DFT results

| Formula | Space group | Case | Functional | Result |
|---|---|---|---|---|
| K1 Sb1 Sn1 | P63mc | carriers: electrons | PBEsol, with HSE06's band energies | percentage of n-type resistivity due to acoustic-phonon scattering, rounded to the nearest 5% 20 %; electron density-of-states effective mass (HSE06) 0.84 m_0 |
| Ga1 S1 | R3m | carriers: electrons | PBEsol, with HSE06's band energies | percentage of n-type resistivity due to acoustic-phonon scattering, rounded to the nearest 5% 15 %; electron density-of-states effective mass (HSE06) 1.25 m_0 |
| Ag1 I1 | P63mc | - | PBEsol, with HSE06's band energies | percentage of n-type resistivity due to acoustic-phonon scattering, rounded to the nearest 5% 0.00 %; momentum relaxation time τm of electrons 19 fs; electron mobility μe along the most favorable axis, from full electron–phonon matrix elements 180 cm2/V·s; abs(S) at ne = 10¹⁸ cm⁻³ (same model) 330 μV/K; electron density-of-states effective mass (HSE06) 0.25 m_0; in-plane (basal) mobility of electrons in a uniaxial crystal 99 cm2/V·s |
| rutile SnO2 | P42/mnm | - | PBEsol, with HSE06's band energies | percentage of n-type resistivity due to acoustic-phonon scattering, rounded to the nearest 5% 0.00 %; momentum relaxation time τm of electrons 52 fs; electron mobility μe along the most favorable axis, from full electron–phonon matrix elements 490 cm2/V·s; abs(S) at ne = 10¹⁸ cm⁻³ (same model) 260 μV/K; electron density-of-states effective mass (HSE06) 0.23 m_0; in-plane (basal) mobility of electrons in a uniaxial crystal 340 cm2/V·s |
| N3 V1 Zn2 | Cmc21 | - | PBEsol, with HSE06's band energies | percentage of n-type resistivity due to acoustic-phonon scattering, rounded to the nearest 5% 5 %; momentum relaxation time τm of electrons 57 fs; electron mobility μe along the most favorable axis, from full electron–phonon matrix elements 150 cm2/V·s; abs(S) at ne = 10¹⁸ cm⁻³ (same model) 420 μV/K; electron density-of-states effective mass (HSE06) 0.81 m_0; electron weighted mobility μw (mobility × DOS mass^(3/2)) 89 cm2/V·s |
| Se2 W1 | R3m | carriers: electrons | PBEsol, with HSE06's band energies | percentage of n-type resistivity due to acoustic-phonon scattering, rounded to the nearest 5% 45 %; electron density-of-states effective mass (HSE06) 0.89 m_0 |
| Cu2InGaO4 | P-3m1 | - | PBEsol, with HSE06's band energies | percentage of n-type resistivity due to acoustic-phonon scattering, rounded to the nearest 5% 5 %; momentum relaxation time τm of electrons 49 fs; electron mobility μe along the most favorable axis, from full electron–phonon matrix elements 200 cm2/V·s; abs(S) at ne = 10¹⁸ cm⁻³ (same model) 340 μV/K; electron density-of-states effective mass (HSE06) 0.45 m_0; in-plane (basal) mobility of electrons in a uniaxial crystal 180 cm2/V·s |
| wurtzite AlP | P63mc | carriers: electrons | PBEsol, with HSE06's band energies | percentage of n-type resistivity due to acoustic-phonon scattering, rounded to the nearest 5% 40 %; electron density-of-states effective mass (HSE06) 1.05 m_0; electron valley factor 5.8 |
| Al1 In1 O3 | R3c | carriers: electrons | PBEsol, with HSE06's band energies | percentage of n-type resistivity due to acoustic-phonon scattering, rounded to the nearest 5% 15 %; electron density-of-states effective mass (HSE06) 0.32 m_0 |
| Bi1 O3 Pr1 | R3c | - | PBEsol, with HSE06's band energies | percentage of n-type resistivity due to acoustic-phonon scattering, rounded to the nearest 5% 30 %; momentum relaxation time τm of electrons 8 fs; electron mobility μe along the most favorable axis, from full electron–phonon matrix elements 15 cm2/V·s; abs(S) at ne = 10¹⁸ cm⁻³ (same model) 580 μV/K; electron density-of-states effective mass (HSE06) 3.04 m_0; in-plane (basal) mobility of electrons in a uniaxial crystal 10 cm2/V·s |
| ordered Hg0.25Cd0.75S | P-43m | - | PBEsol, with HSE06's band energies | percentage of n-type resistivity due to acoustic-phonon scattering, rounded to the nearest 5% 5 %; momentum relaxation time τm of electrons 45 fs; electron mobility μe along the most favorable axis, from full electron–phonon matrix elements 510 cm2/V·s; abs(S) at ne = 10¹⁸ cm⁻³ (same model) 220 μV/K; electron density-of-states effective mass (HSE06) 0.15 m_0; electron weighted mobility μw (mobility × DOS mass^(3/2)) 29 cm2/V·s |
| Ga2 Mg1 N4 Sn1 | I-42m | - | PBEsol, with HSE06's band energies | percentage of n-type resistivity due to acoustic-phonon scattering, rounded to the nearest 5% 15 %; momentum relaxation time τm of electrons 190 fs; electron mobility μe along the most favorable axis, from full electron–phonon matrix elements 1800 cm2/V·s; abs(S) at ne = 10¹⁸ cm⁻³ (same model) 240 μV/K; electron density-of-states effective mass (HSE06) 0.18 m_0; in-plane (basal) mobility of electrons in a uniaxial crystal 1800 cm2/V·s |
| Al1 Au1 Se4 Zn2 | I-42m | carriers: electrons | PBEsol, with HSE06's band energies | percentage of n-type resistivity due to acoustic-phonon scattering, rounded to the nearest 5% 5 %; electron density-of-states effective mass (HSE06) 0.13 m_0 |
| zinc-blende Ge0.5Si0.5 | - | - | PBEsol, with HSE06's band energies | percentage of n-type resistivity due to acoustic-phonon scattering, rounded to the nearest 5% 55 %; momentum relaxation time τm of electrons 140 fs; electron mobility μe along the most favorable axis, from full electron–phonon matrix elements 870 cm2/V·s; abs(S) at ne = 10¹⁸ cm⁻³ (same model) 440 μV/K; electron density-of-states effective mass (HSE06) 1.14 m_0; acoustic-phonon share of the inverse hole mobility 1/μh (nearest 5%) 50 % |
| ordered Sr0.5Ca0.5O | P4/mmm | - | PBEsol, with HSE06's band energies | percentage of n-type resistivity due to acoustic-phonon scattering, rounded to the nearest 5% 0.00 %; momentum relaxation time τm of electrons 13 fs; electron mobility μe along the most favorable axis, from full electron–phonon matrix elements 40 cm2/V·s; abs(S) at ne = 10¹⁸ cm⁻³ (same model) 470 μV/K; electron density-of-states effective mass (HSE06) 1.17 m_0; in-plane (basal) mobility of electrons in a uniaxial crystal 40 cm2/V·s |